Simulation summary

When a Br_Se center in paraguanajuatite (bismuth selenide) (Wyckoff position 6c at (0, 0, 0.21), growth conditions giving the defect its lowest formation energy) is calculated with r2SCAN+rVV10 with HSE06 band edges (remark: further charges may be stable), the formation energy with Fermi level in mid gap is -0.08 eV.

When interstitial H in RbMoO3(IO3) (Pna21) (in equilibrium with the phases into which the crystal would decompose) is calculated with r2SCAN with HSE06 band edges, the formation energy with Fermi level in mid gap is 0.64 eV.

We ran r2SCAN with HSE06 band edges on a H_i center in Cd(HF)(AsF6)2 (P2_1/c) (optimal growth conditions for forming the defect) and found that its formation energy with Fermi level in mid gap is -0.11 eV.

We ran r2SCAN+rVV10 with HSE06 band edges on an Al_Mg center in ordered Mg0.25Cd0.25Zn0.5Se (I-42m) (optimal growth conditions for forming the defect) and found that its formation energy with Fermi level in mid gap is -0.44 eV.

When a Pb_Bi center in YBiSe3 (P2_1/m) (optimal growth conditions for forming the defect) is calculated with r2SCAN+rVV10 with HSE06 band edges, the formation energy with Fermi level in mid gap is 0.14 eV.

We ran r2SCAN+rVV10 with HSE06 band edges on Ga on Ge's site in cristobalite-like GeSe2 (I-42d) (in the growth that favours it most) and found that its formation energy with Fermi level in mid gap is 0.08 eV.

We ran r2SCAN with HSE06 band edges on a Cr_Ca center in SrCaSi (Pnma) (optimal growth conditions for forming the defect) and found that its formation energy with Fermi level in mid gap is 1.25 eV.

When a vanadium-for-Zr substitution in KCuZrS3 (Cmcm) (optimal growth conditions for forming the defect) is calculated with r2SCAN with HSE06 band edges, the formation energy with Fermi level in mid gap is 0.61 eV.

We ran r2SCAN with HSE06 band edges on a V_Ba center in BaZn2Si2O7 (Cmcm) (optimal growth conditions for forming the defect) (remark: further charges may be stable) and found that its formation energy with Fermi level in mid gap is 2.15 eV.

When a F_Se center in Cd2ZnSe3 (Imm2) (2b (0 0.5 0.72), allowed μi giving the lowest defect E_form) is calculated with r2SCAN+rVV10 with HSE06 band edges (remark: further charges may be stable), the formation energy with Fermi level in mid gap is 0.87 eV.

We ran r2SCAN with HSE06 band edges on a Mg_Al center in ordered CuIn0.5Al0.5Se2 (I-4) (optimal growth conditions for forming the defect) and found that its formation energy with Fermi level in mid gap is 0.26 eV.

We ran r2SCAN+rVV10 with HSE06 band edges on In on Al's site in Cu2InAlTe4 (I-4) (in the growth that favours it most) and found that its formation energy with Fermi level in mid gap is 0.04 eV.